symmetric Σ7 (321)[-111] tilt grain boundary in RuAl (CsCl structure) decorated with Co on Ru sites, 3.0 solute atoms per nm² by r²SCAN → min. Co-Al interatomic distance, d_min 2.44 Å, min. Co-Ru interatomic distance, d_min 2.60 Å, Bader charge of the Co solute -1.37 e, Δδn (normal expansion, relative to clean GB) -0.11 Å